Calculated properties

atomic H adsorbed on bare Rh(111), coverage 1.01 per nm²; RPBE; shortest bond from adsorbate H to surface Rh 1.85 Å